DFT-r2SCAN run on trigonal In3Pt2 in P-3m1, Hg atom occupying an In lattice site (11-fold site), 1 in 18 finished: length of lattice vector a = 4.562 angstrom, lattice constant c = 5.585 angstrom, mean dopant-site bond length (CN = 11) = 3.038 angstrom, relative change in mean atomic volume = 0.064 %